Computed values

Compound & Case & Functional & Remark & Thermodynamic threshold (T = 0 K) [eV] \\
\hline
gas-phase dissociative ionization e⁻ + AsPhCl2 → AsCl2⁺ + Ph + 2 e⁻ & - & PBE0-D3(BJ)//ωB97X-D3(BJ) & not checked against measurements & 11.69 \\
the gas-phase dissociative electron attachment e⁻ + SbHF2 → SbHF⁻ + F & - & ωB97M-V//ωB97X-D3(BJ) & not checked against measurements & 3.22 \\
CO⁺ + W(C2H4)(CO)4 + 2e⁻ fragmentation channel of gas-phase W(C2H4)(CO)5 under electron impact & - & ωB97M-V//ωB97X-D3(BJ) & not checked against measurements & 15.75 \\
electron-attachment-induced OH loss from gas-phase W(OH)2 giving W(OH)⁻ & - & B2GP-PLYP-D3(BJ)//ωB97X-D3(BJ) & not checked against measurements; a ground state's spin is unsure & 4.73 \\
gas-phase ion-pair formation e⁻ + SnH3(vinyl) → SnH2(vinyl)⁺ + H⁻ + e⁻ & - & CCSD(T)//ωB97X-D3(BJ) & not checked against measurements & 9.51 \\
gas-phase dissociative ionization e⁻ + Mo(NCMe)2 → Mo(NCMe)⁺ (rearranged) + MeCN + 2 e⁻ & NCMe: acetonitrile & B2GP-PLYP-D3(BJ)//ωB97X-D3(BJ) & not checked against measurements & 5.98 \\
the gas-phase dissociative electron attachment e⁻ + CH2=CHCN → C2H3 + CN⁻ & parent molecule: acrylonitrile & B2GP-PLYP-D3(BJ)//ωB97X-D3(BJ) & not checked against measurements & 1.83 \\
gas-phase dissociative ionization e⁻ + SbMe2(NHMe) → SbMe2 + NHMe⁺ (rearranged) + 2 e⁻ & - & ωB97M-V//ωB97X-D3(BJ) & not checked against measurements & 8.42 \\
gas-phase EI fragmentation GeBrI + e⁻ → [GeI]⁺ + Br + 2e⁻ & - & PBE0-D3(BJ)//ωB97X-D3(BJ) & not checked against measurements & 10.64 \\
gas-phase ion-pair formation e⁻ + SiPh(OMe)2 → Si(OMe)2⁺ + Ph⁻ + e⁻ & - & PBE0-D3(BJ)//ωB97X-D3(BJ) & not checked against measurements & 9.74 \\
O⁺ fragment ion production via e⁻ + COS → CS + O⁺ + 2e⁻ in the gas phase & - & CCSD(T)//ωB97X-D3(BJ) & not checked against measurements & 20.32 \\
gas-phase dissociative electron attachment e⁻ + In(NMe2)2 → In(NMe2)⁻ + NMe2 & - & B2GP-PLYP-D3(BJ)//ωB97X-D3(BJ) & not checked against measurements & 0.49 \\